{"formula": "tetragonal zircon BiVO₄", "xc": "HSE06 hybrid DFT", "calculated energy gap [eV]": 3.74}
{"formula": "Ga3SbP2", "sg": "Imm2", "xc": "a calculation of effective masses (r²SCAN on HSE06's structure, without spin-orbit coupling)", "mean hole effective mass m_h* [m0]": 0.25, "DOS effective mass of electrons m_de [m0]": 1.32, "m*_e along the lightest axis [m0]": 0.15, "m*_e along the heaviest axis [m0]": 0.40, "vertical energy gap from the conduction band edge to the next band up [eV]": 1.01, "density of states effective mass of holes m_dh [m0]": 0.71}